Computed values

Task: estimate the DFT (r2SCAN) result for Au4ZrO4 (space group P21).
Answer: average volume per atom 14.6 A^3/atom

Q: What does DFT (r2SCAN) give for Mg3ZrO5 (space group Pmma)?
A: The density is 4.10 g cm⁻³, the energy relative to the most stable decomposition products is 55 meV atom⁻¹ and the energy of cohesion is 5.96 eV per atom.

Q: What does r2SCAN+rVV10 give for NaMgPS4 (space group I-4)?
A: The magnetic moment per atom is 0.00 Bohr magnetons per atom.

Q: What does DFT (r2SCAN) give for Mn2IrPd2Zn (space group P4/mmm)?
A: The formation energy is -0.41 eV per atom.

Task: estimate the r2SCAN+U result for Mg2Mo3O8 (space group P63mc).
Answer: magnetic moment per atom 0.00 Bohr magnetons per atom

Task: estimate the r2SCAN+rVV10 result for Cr2InAs3 (space group Pmm2).
Answer: magnetic moment per atom 0.00 Bohr magnetons per atom

Task: estimate the DFT (r2SCAN) result for InIrO (space group P-3).
Answer: average volume per atom 14.9 A^3/atom

Task: estimate the r2SCAN+rVV10 result for HgBeTe2 (space group I-42d).
Answer: density 6.97 g cm⁻³, energy relative to the most stable decomposition products 13 meV atom⁻¹ and energy of cohesion 2.71 eV per atom

Task: estimate the DFT (r2SCAN) result for AlGe4 (space group R-3m).
Answer: magnetic moment per atom 0.00 Bohr magnetons per atom

Task: estimate the revTPSS result for ScPd4Ga3 (space group R3).
Answer: average volume per atom 15.1 A^3/atom

Q: What does DFT (r2SCAN) give for Zr8Cr7Si15 (space group C2)?
A: The magnetic moment per atom is 0.00 Bohr magnetons per atom.

Task: estimate the DFT (r2SCAN) result for MgTaN2 (space group Pnnm) (no spin).
Answer: formation energy -1.34 eV per atom

Q: What does PBEsol+DMFT at 600 K with a fixed double counting give for FePtGe2 (space group Pmc21) (double counting: fixed, bands: pbesol, kelvin: 600)?
A: The magnetic-ion contribution to the states at the poorer edge of the DMFT gap (0 if there is no gap or a wide band sets it) is 0.00 %.

Q: What does r2SCAN+rVV10 give for LaMnAsTe (space group Pmmn)?
A: The formation energy is -1.27 eV per atom.

Task: estimate the DFT (r2SCAN) result for MgPtGa (space group P63/mmc).
Answer: density 9.92 g cm⁻³, energy of cohesion 4.14 eV per atom and DOS at the Fermi level 0.29 per eV per atom

Q: What does r2SCAN+rVV10 give for Ti2RuO7 (space group P21/c)?
A: The density is 4.88 g cm⁻³, the energy relative to the most stable decomposition products is 46 meV atom⁻¹, the energy of cohesion is 6.01 eV per atom and the DOS at the Fermi level is 0.11 per eV per atom.